Calculated properties

Crystal	Space group	Theory	Result
Sc₄Ru₂PdCu	R3̄m	r2SCAN meta-GGA	occupation n_3d per Sc atom 1.8; occupied Sc 3d band centre relative to E_F -2.22 eV; occupation n_4d per Ru atom 7.6; occupied Ru 4d band centre relative to E_F -2.03 eV; occupation n_4d per Pd atom 9.2; occupied Pd 4d band centre relative to E_F -3.94 eV
LaMnO₃	Pnma	r²SCAN+U	occupation n_5d per La atom 1.1; occupied La 5d band centre relative to E_F -4.64 eV; occupation n_4f per La atom 0.2; occupied La 4f band centre relative to E_F -3.72 eV; occupation n_3d per Mn atom 4.9; occupied Mn 3d band centre relative to E_F -4.51 eV
Mn5V(PO4)6	P1	r²SCAN+U	occupation n_3d per Mn atom 4.9; centroid of the occupied Mn 3d PDOS (E_VBM = 0) -3.30 eV; occupation n_3d per V atom 2.9; centroid of the occupied V 3d PDOS (E_VBM = 0) -3.55 eV; occupation n_3p per P atom 1.0; centroid of the occupied P 3p PDOS (E_VBM = 0) -5.92 eV
Ba₂ScAsO₆	Fm3̄m	r2SCAN meta-GGA	occupation n_4p per As atom 1.2; centroid of the occupied As 4p PDOS (E_VBM = 0) -5.07 eV; occupation n_2p per O atom 5.1; centroid of the occupied O 2p PDOS (E_VBM = 0) -2.03 eV
CsReCl₆	C2/c	r²SCAN+rVV10	occupation n_5p per Cs atom 6.0; occupied Cs 5p band centre relative to E_F -6.89 eV; occupation n_5d per Re atom 4.8; occupied Re 5d band centre relative to E_F -3.82 eV; occupation n_3p per Cl atom 5.3; occupied Cl 3p band centre relative to E_F -2.77 eV
SrNiHfS₃	P2₁/m	r2SCAN meta-GGA	occupation n_3d per Ni atom 8.9; occupied Ni 3d band centre relative to E_F -1.79 eV; occupation n_5d per Hf atom 2.9; occupation n_3p per S atom 4.9; occupied S 3p band centre relative to E_F -4.81 eV
Ag₂CuRhO₄	P2/m	r²SCAN+U	occupation n_2p per O atom 5.0; occupied O 2p band centre relative to E_F -4.21 eV
MgPd5S	P4/mmm	r2SCAN meta-GGA	occupation n_4d per Pd atom 9.3; occupied Pd 4d band centre relative to E_F -2.91 eV; occupation n_3p per S atom 4.3; occupied S 3p band centre relative to E_F -6.17 eV
RbTlZrBr₆	P3̄1c	r²SCAN+rVV10	occupation n_4p per Br atom 5.4; centroid of the occupied Br 4p PDOS (E_VBM = 0) -1.46 eV
MnTaTe₄	C2/m	r²SCAN+rVV10	occupation n_5p per Te atom 4.4; occupied Te 5p band centre relative to E_F -2.97 eV
As₂Se₂S	P1̄	r²SCAN+rVV10	occupation n_4s per As atom 1.8; centroid of the occupied As 4s PDOS (E_VBM = 0) -11.06 eV; occupation n_4p per As atom 2.9; occupation n_4p per Se atom 4.2; centroid of the occupied Se 4p PDOS (E_VBM = 0) -3.08 eV; occupation n_3p per S atom 4.4
Ba₈Rh₂F	C2/m	r²SCAN+rVV10	occupation n_5p per Ba atom 6.0; occupied Ba 5p band centre relative to E_F -14.23 eV; occupation n_4d per Rh atom 9.1; occupied Rh 4d band centre relative to E_F -1.89 eV; occupation n_2p per F atom 5.7; occupied F 2p band centre relative to E_F -6.55 eV
C₁₂H₁₀CrO₃S	P2₁	r²SCAN+rVV10	occupation n_3d per Cr atom 5.2; centroid of the occupied Cr 3d PDOS (E_VBM = 0) -1.35 eV; occupation n_1s per H atom 0.7; centroid of the occupied H 1s PDOS (E_VBM = 0) -5.95 eV; occupation n_2p per C atom 2.7; centroid of the occupied C 2p PDOS (E_VBM = 0) -5.52 eV
Sn₅Te₆	R3̄m	r²SCAN+rVV10	occupation n_5s per Sn atom 1.8; occupied Sn 5s band centre relative to E_F -6.35 eV; occupation n_5p per Sn atom 2.1; occupation n_5s per Te atom 1.8; occupied Te 5s band centre relative to E_F -11.27 eV; occupation n_5p per Te atom 4.2
AgNiCo₄S₈	F4̄3m	r2SCAN meta-GGA	occupation n_3p per S atom 4.5; occupied S 3p band centre relative to E_F -4.08 eV
Tl₂UCl₆	P2₁/c	r²SCAN+U	occupation n_3p per Cl atom 5.3; centroid of the occupied Cl 3p PDOS (E_VBM = 0) -2.47 eV
RbBaUSe4	I4mm	r²SCAN+rVV10	occupation n_4p per Rb atom 6.0; centroid of the occupied Rb 4p PDOS (E_VBM = 0) -10.39 eV; occupation n_5p per Ba atom 6.0; centroid of the occupied Ba 5p PDOS (E_VBM = 0) -13.17 eV; occupation n_6d per U atom 2.8; occupation n_5f per U atom 2.9
LaPd₆Pt₆	Immm	r2SCAN meta-GGA	occupation n_5d per La atom 1.9; occupied La 5d band centre relative to E_F -3.13 eV; occupation n_4f per La atom 0.2; occupied La 4f band centre relative to E_F -2.09 eV; occupation n_4d per Pd atom 9.3; occupied Pd 4d band centre relative to E_F -2.42 eV
CaTi2WO8	C2/m	r2SCAN meta-GGA	occupation n_3d per Ti atom 2.0; centroid of the occupied Ti 3d PDOS (E_VBM = 0) -3.36 eV; occupation n_5d per W atom 3.0; centroid of the occupied W 5d PDOS (E_VBM = 0) -4.66 eV; occupation n_2p per O atom 4.9; centroid of the occupied O 2p PDOS (E_VBM = 0) -2.68 eV
TaCo₄Al₃	I4/mmm	r2SCAN meta-GGA	occupation n_5d per Ta atom 4.1; occupied Ta 5d band centre relative to E_F -3.27 eV; occupation n_3d per Co atom 8.0; occupied Co 3d band centre relative to E_F -2.02 eV; occupation n_3p per Al atom 2.4; occupied Al 3p band centre relative to E_F -4.00 eV
CaMgPt2Ga4	Amm2	r2SCAN meta-GGA	occupation n_5d per Pt atom 9.1; occupied Pt 5d band centre relative to E_F -3.82 eV; occupation n_4s per Ga atom 1.2; occupied Ga 4s band centre relative to E_F -6.57 eV; occupation n_4p per Ga atom 2.4; occupied Ga 4p band centre relative to E_F -3.39 eV
Zr₂Mo	C2/m	r2SCAN meta-GGA	occupation n_4d per Zr atom 3.0; occupied Zr 4d band centre relative to E_F -1.58 eV; occupation n_4d per Mo atom 5.4; occupied Mo 4d band centre relative to E_F -1.54 eV
PbSnVCl₆	P3̄1c	r²SCAN+U+rVV10	occupation n_6s per Pb atom 2.0; centroid of the occupied Pb 6s PDOS (E_VBM = 0) -7.37 eV; occupation n_6p per Pb atom 1.2; occupation n_5s per Sn atom 2.0; centroid of the occupied Sn 5s PDOS (E_VBM = 0) -5.56 eV; occupation n_5p per Sn atom 1.3
Sc₂PdGa	P4/mmm	r2SCAN meta-GGA	occupation n_3d per Sc atom 1.8; occupied Sc 3d band centre relative to E_F -2.13 eV; occupation n_4d per Pd atom 9.3; occupied Pd 4d band centre relative to E_F -3.58 eV; occupation n_4s per Ga atom 1.3; occupied Ga 4s band centre relative to E_F -6.59 eV